Computed values

Formula  Symmetry  System  Method  Result  experimental value
AgCa2Sb  Fm-3m, No. 225  -  r²SCAN+rVV10  L* value 68; a* coordinate in CIELAB color space 4; CIE 1976 b* coordinate -9; chroma C* 10  -
Al2MgSc  Cmcm, No. 63  -  r²SCAN  electric field gradient Vzz at Sc 1.50 ×10²¹ V/m²; asymmetry parameter of the electric field gradient at Sc 0.18; Sc quadrupolar coupling constant CQ (absolute value) 7.99 MHz; highest pure quadrupole resonance frequency of scandium 1.71 MHz; electric field gradient Vzz at Mg -0.41 ×10²¹ V/m²; asymmetry parameter of the electric field gradient at Mg 0.84  -
AlBeKH6  P312, No. 149  -  r²SCAN + spin-orbit coupling  valence-band spin-splitting energy 4 meV; VB spin-splitting coefficient α 0.13 eV Å; CB spin splitting 0.00 meV  -
Pt5ZrSc4  P4/mmm, No. 123  -  r²SCAN  small-sphere absorption in water over the 400–700 nm range 33 μm²/μm³; small-sphere absorption in water over the 700–1350 nm range 4.6 μm²/μm³  -
Rb2GeBr5Cl  I4mm, No. 107  -  r²SCAN+rVV10  n-type DOS effective mass 0.35 m0; electron effective density of states (Nc) at 300 K 5.3e+18 cm⁻³; energy separation between the two lowest conduction bands 4.42 eV; hole effective mass mh* 1.3 m0; valence-band density-of-states effective mass 2.6 m0; effective density of states in the valence band at 300 K 1.1e+20 cm⁻³  -
La6TcBr10  P-1  -  r²SCAN+rVV10  dNN(La–Tc) 2.79 Å; dNN(La–Br) 2.96 Å  -
Cu2YRbSb2  P-3m1, No. 164  121Sb Mössbauer spectrum  r²SCAN+rVV10  Sb IS vs. InSb 1.75 mm/s; eQV_zz(Sb) 3.72 mm/s; electric field gradient Vzz at Sb -8.47 ×10²¹ V/m²; asymmetry parameter of the electric field gradient at Sb 0.00  -
CuPt3B  R-3m, No. 166  -  r²SCAN  electronic DOS at the Fermi energy 0.48 per eV per atom  -
RbYP2O7  P21/c  -  HSE  calculated lowest direct bandgap 6.92 eV; calculated fundamental gap including spin–orbit effects 6.87 eV  -
La2Rh4Sb3  Cmce  -  r²SCAN  orbital-resolved DOS at EF for La 5d (eV⁻¹ per La atom) 0.51; orbital-resolved DOS at EF for La 4f (eV⁻¹ per La atom) 0.073; orbital-resolved DOS at EF for Rh 4d (eV⁻¹ per Rh atom) 0.68; orbital-resolved DOS at EF for Sb 5s (eV⁻¹ per Sb atom) 0.059; orbital-resolved DOS at EF for Sb 5p (eV⁻¹ per Sb atom) 0.36  -
RbCsTe5  Cm, No. 8  -  HSE  calculated energy band gap 1.0 eV  -
La8Ge5P  I-4, No. 82  -  r²SCAN  single-crystal elastic constant C11 101 GPa; single-crystal elastic constant C12 32.3 GPa; single-crystal elastic constant C13 31.3 GPa; single-crystal elastic constant C33 94.9 GPa; single-crystal elastic constant C44 25.5 GPa; single-crystal elastic constant C66 26.0 GPa  -
SiO2  I4/mcm, No. 140  -  r²SCAN  formation energy from the elements -3.0 eV per atom  SiO2 (phase not stated): formation enthalpy = -910.9 kJ/mol (298.15 K, solid)
C2H5N4O3PZn  C2/c, No. 15  -  r²SCAN+rVV10  avg. Bader vol. (Zn) 10.8 Å^3; avg. Bader vol. (C) 5.5 Å^3; avg. Bader vol. (P) 3.7 Å^3; avg. Bader vol. (O) 16.8 Å^3; avg. Bader vol. (N) 17.4 Å^3; avg. Bader vol. (H) 4.5 Å^3  -
Fe5P6TeO24  P1  -  r²SCAN+U  splitting between the top valence band and the next same-spin band 0.35 eV; E_VBM − E_VBM(opposite spin) 0.34 eV  -
Ti2Pd6Cu  Fmmm  -  r²SCAN  electronic DOS at the Fermi energy 0.51 per eV per atom  -